Calculated properties

Q: What does the study of doping limits (r2SCAN, against HSE06's band edges) give for tetragonal Mg2HgCdS4 [I-42m, #121]?
A: The n-type doping limit below the conduction-band bottom is -0.08 eV and the p-type doping limit above the valence-band top is 0.44 eV.

Task: estimate the the study of doping limits (r2SCAN, against HSE06's band edges) result for trigonal PbAs2O6 [P-31m, #162].
Answer: n-type doping limit below the conduction-band bottom 1.03 eV and p-type doping limit above the valence-band top 0.54 eV

Q: What does the study of doping limits (r2SCAN, against HSE06's band edges) give for InO [I4/mmm]?
A: The n-type doping limit below the conduction-band bottom is -1.48 eV, the p-type doping limit above the valence-band top is 0.68 eV and the lower doping limit is -1.48 eV.

Q: What does the study of doping limits (r2SCAN+rVV10, against HSE06's band edges) give for BaGa2GeSe6 [P1]?
A: The n-type doping limit below the conduction-band bottom is 1.11 eV and the p-type doping limit above the valence-band top is 0.79 eV.